First-principles data

* orthorhombic Cu5 Rh1(100) surface in Cmmm, No. 65, 7.3-Å-thick slab: DFT (r2SCAN) specific surface energy 1.89 J/m2
* Y3Ir2NiAl3 in P-62m, (10-10) surface, 12.0 Å film: HSEsol (remark: doubtful: it includes the strain energy of another functional's geometry) specific surface energy 1.75 J/m2
* Ti3CN2 in P4/nmm, (001) surface, 12.7 Å film: hybrid DFT (HSE06) (remark: doubtful: it includes the strain energy of another functional's geometry) specific surface energy 1.87 J/m2
* hexagonal As1 Fe3(10-10) surface in P63/mmc, No. 194, 8.7-Å-thick slab: optB86b-vdW (remark: doubtful: it includes the strain energy of another functional's geometry) specific surface energy 1.13 J/m2
* orthorhombic Al3 Ni1(001) surface in Pnma, No. 62, 12.0-Å-thick slab: BEEF-vdW (remark: doubtful: it includes the strain energy of another functional's geometry) specific surface energy 1.45 J/m2
* monoclinic Ge1 N2 O1 Si1(010) surface in Cc, No. 9, 8.5-Å-thick slab: MS1 (remark: doubtful: it includes the strain energy of another functional's geometry) specific surface energy 1.92 J/m2
* tetragonal Ag1 Al1 Cu1(100) surface in I4mm, No. 107, 7.8-Å-thick slab: DFT (PBEsol) specific surface energy 1.50 J/m2
* tetragonal Fe1 Hf2 In1(110) surface in P4/mmm, No. 123, 10.7-Å-thick slab: mBEEF (remark: doubtful: it includes the strain energy of another functional's geometry) specific surface energy 1.50 J/m2
* Ca6O5F in C2/m, (010) surface, 10.1 Å film: SevenNet-0 (machine-learned potential) specific surface energy 0.80 J/m2
* monoclinic Mo1 Ti4(010) surface in P21/m, No. 11, 4.4-Å-thick slab: hybrid DFT (HSE06) (remark: doubtful: it includes the strain energy of another functional's geometry) specific surface energy 1.91 J/m2
* CaRuP in P4/nmm, (100) surface, 12.1 Å film: MS-PBEl (remark: doubtful: it includes the strain energy of another functional's geometry) specific surface energy 1.18 J/m2
* Zr3TiN4 in I4/mmm, (100) surface, 4.5 Å film: DFT (r2SCAN) specific surface energy 1.53 J/m2
* monoclinic O4 Ta1 Ti1(010) surface in P2/c, No. 13, 11.3-Å-thick slab: PET-OMat-S (machine-learned potential) specific surface energy 1.26 J/m2
* hexagonal La6 Rh1 Sn2(10-10) surface in P-62m, No. 189, 22.0-Å-thick slab: DFT (PBEsol) specific surface energy 0.94 J/m2
* cubic Au1 In1 Zr1(110) surface in F-43m, No. 216, 6.8-Å-thick slab: PET-MAD-S 1.6 (machine-learned potential) specific surface energy 1.59 J/m2
* tetragonal Co4 Ga5 Rh1(110) surface in P4/mmm, No. 123, 4.1-Å-thick slab: PET-OMat-S (machine-learned potential) specific surface energy 1.39 J/m2